DFT results

* CaLaPtCu (Amm2): r²SCAN shear modulus 22.9 GPa, Young's modulus 61.0 GPa, Poisson's ratio 0.33, density ρ 7.49 g/cc, bulk modulus 60.1 GPa, elastic anisotropy (universal index) 0.12
* Ti5MnN6 (No. 12): r²SCAN shear modulus 181 GPa, Young's modulus 444 GPa, Poisson's ratio 0.23, density ρ 5.47 g/cc, bulk modulus 272 GPa, elastic anisotropy (universal index) 0.01
* Ca2PtGa2 (C2/m): r²SCAN shear modulus 24.2 GPa, Young's modulus 63.4 GPa, Poisson's ratio 0.31, density ρ 6.09 g/cc, bulk modulus 54.4 GPa, elastic anisotropy (universal index) 0.61
* Sn4IrRh3 (No. 6): r²SCAN shear modulus 51.4 GPa, Young's modulus 137 GPa, Poisson's ratio 0.33, density ρ 10.7 g/cc, bulk modulus 126 GPa, elastic anisotropy (universal index) 1.9